Relaxed structures from a DFT study of C on Al's site next to Ca on Al's site in Al2O3 (R-3c)

They can include metastable forms, forms that only their symmetry keeps from distorting, and reference structures, such as a clean host or a free molecule. Many lattices were held, and may come from another functional. Learned potentials proposed many of the starting structures, and made any amorphous part.

A supercell with the defect (74 Al, 1 C, 1 Ca and 114 O atoms, charge +1, net moment 1 μB), relaxed in HSE06:
190
Lattice="4.7596 10.9917 -4.3321 7.1393 -9.6178 -4.3321 -11.8989 -1.374 -4.3321" pbc="T T T"
Al 0.008 -0.005 -11.081
Al 4.725 0.101 -10.962
Al 0.012 -2.75 -10.584
Al -2.374 1.368 -10.591
Al 2.358 1.402 -10.581
O -3.113 -5.381 -9.764
O -0.917 -4.126 -9.76
O 1.678 -2.846 -9.771
O -0.71 -1.257 -9.777
O 4.069 -1.256 -9.774
O -3.299 0.001 -9.751
O 1.473 0.007 -9.753
O -0.715 1.268 -9.765
O -3.133 5.341 -9.756
O -3.102 -2.855 -9.744
O 6.224 0.036 -9.684
O 3.991 1.281 -9.686
O -3.112 2.842 -9.744
O 1.639 2.895 -9.744
O -0.935 4.12 -9.75
Al -2.381 6.796 -8.998
Al -4.759 -5.506 -8.927
Al -0.004 -5.503 -8.917
Al -2.358 -1.362 -8.922
Al 2.393 -1.368 -8.912
Al -4.768 2.743 -8.9
Al -0.008 2.751 -8.91
Al 4.721 2.784 -8.869
Al 7.137 -1.367 -8.83
Al -4.758 -8.256 -8.428
Al -2.369 -4.119 -8.434
Al 2.377 -4.131 -8.425
Al -4.759 -0.003 -8.415
Al 0.024 0.009 -8.445
Al 4.77 0.022 -8.365
Al 9.523 -0.013 -8.381
Al -2.388 4.098 -8.431
Al 2.351 4.165 -8.422
Al -4.736 8.254 -8.424
O -6.436 -2.665 -7.688
O -3.825 -9.625 -7.584
O -6.409 -8.372 -7.583
O -1.652 -8.354 -7.569
O -4.024 -6.771 -7.582
O 0.727 -6.744 -7.563
O -6.227 -5.542 -7.624
O -1.461 -5.482 -7.569
O 3.302 -5.505 -7.578
O -4.027 -4.267 -7.621
O 0.736 -4.231 -7.594
O 5.481 -4.246 -7.577
O -1.605 -2.626 -7.635
O 3.121 -2.638 -7.614
O 7.866 -2.638 -7.57
O -3.85 -1.358 -7.565
O 0.945 -1.368 -7.601
O 5.682 -1.369 -7.566
O 10.457 -1.379 -7.573
O -1.613 -0.109 -7.636
O 3.116 -0.108 -7.582
O 7.874 -0.117 -7.56
O -4.031 1.478 -7.554
O 0.744 1.507 -7.598
O 5.481 1.508 -7.553
O 10.248 1.478 -7.59
O 8.058 2.737 -7.588
O -6.226 2.764 -7.617
O -1.45 2.755 -7.578
O 3.286 2.781 -7.569
O -4.027 4.017 -7.58
O 5.468 4.029 -7.57
O 0.708 4.053 -7.575
O -6.391 5.616 -7.587
O -1.662 5.63 -7.58
O 3.018 5.679 -7.571
O -3.743 6.913 -7.575
O -6.386 8.132 -7.587
O -3.997 9.722 -7.569
O -6.401 -0.132 -7.535
O 0.64 7.085 -7.523
O -1.312 8.209 -7.477
C -0.015 8.204 -7.5
Al -7.148 -6.891 -6.755
Al 0.031 -2.746 -6.763
Al -2.374 -6.86 -6.744
Al 2.392 -6.865 -6.734
Al -4.718 -2.82 -6.74
Al 4.752 -2.757 -6.741
Al 9.527 -2.753 -6.734
Al -7.148 1.407 -6.725
Al -2.337 1.36 -6.734
Al 2.384 1.383 -6.742
Al 7.14 1.38 -6.723
Al -0.075 5.445 -6.674
Al -4.756 5.498 -6.741
Al 4.749 5.502 -6.745
Al -7.261 -1.427 -6.358
Al -4.767 -5.526 -6.3
Al 0.011 -5.492 -6.266
Al -2.307 -1.386 -6.306
Al 2.379 -1.37 -6.269
Al -9.538 2.747 -6.257
Al 0.022 2.748 -6.255
Al -4.765 2.768 -6.255
Al 7.125 6.847 -6.272
Al 2.316 -9.517 -6.186
Al 4.762 -5.508 -6.245
Al 7.142 -1.381 -6.221
Al 4.756 2.759 -6.236
Al -2.415 6.808 -6.187
Al 2.455 6.866 -6.189
O -5.595 -4.072 -5.544
O -3.23 -2.735 -5.548
O -5.718 -1.871 -5.538
O 4.017 -1.5 -5.453
O -2.835 0.117 -5.457
O 4.008 -9.783 -5.432
O 1.618 -8.084 -5.361
O 6.405 -8.149 -5.415
O 3.837 -6.867 -5.392
O -0.946 -6.835 -5.398
O -3.149 -5.554 -5.384
O 1.652 -5.598 -5.416
O 6.419 -5.625 -5.424
O -0.704 -4.003 -5.427
O 4.027 -4.02 -5.424
O -8.084 -2.787 -5.407
O 1.478 -2.753 -5.429
O 6.215 -2.769 -5.439
O -10.237 -1.494 -5.411
O -0.672 -1.501 -5.433
O -7.853 0.081 -5.408
O 1.658 0.12 -5.426
O 6.415 0.119 -5.422
O -10.447 1.36 -5.42
O -0.848 1.418 -5.399
O 3.846 1.372 -5.405
O -5.811 1.551 -5.445
O -3.117 2.617 -5.396
O 6.407 2.634 -5.401
O -7.938 2.661 -5.401
O 1.667 2.652 -5.419
O -0.739 4.233 -5.404
O -5.492 4.262 -5.424
O 4.011 4.256 -5.431
O -3.307 5.462 -5.405
O 1.429 5.527 -5.447
O 6.213 5.49 -5.425
O -0.76 6.76 -5.377
O 4.064 6.768 -5.404
O 1.672 8.315 -5.37
O 6.417 8.338 -5.412
O 3.854 9.608 -5.4
Ca -4.783 -0.176 -4.782
Al -2.37 -4.026 -4.689
Al 4.754 -8.255 -4.578
Al 2.38 -4.125 -4.585
Al -9.504 0.003 -4.572
Al 0.004 0.003 -4.59
Al 4.768 -0.038 -4.612
Al 2.378 4.13 -4.572
Al -2.388 4.083 -4.548
Al 4.791 8.251 -4.549
Al 2.371 -6.863 -4.081
Al 4.754 -2.776 -4.111
Al 0.009 -2.748 -4.115
Al -2.38 1.348 -4.08
Al -7.127 1.387 -4.076
Al 2.378 1.376 -4.099
Al -0.013 5.496 -4.054
Al 4.767 5.5 -4.096
O 0.904 -4.123 -3.256
O -1.687 -2.87 -3.252
O 3.1 -2.879 -3.254
O 3.263 -0.029 -3.268
O 3.107 2.858 -3.25
O 0.92 4.12 -3.259
O 3.1 5.393 -3.276
O 3.097 -5.391 -3.249
O 0.717 -1.277 -3.247
O -1.465 -0.037 -3.232
O 0.731 1.25 -3.243
O -1.651 2.847 -3.241
O -4.133 -1.681 -3.113
O -6.275 0.038 -3.107
O -3.98 1.228 -3.133
Al 2.344 -1.416 -2.412
Al -0.002 2.736 -2.409
Al -2.302 -1.408 -2.329
Al 0.016 0.004 -1.926
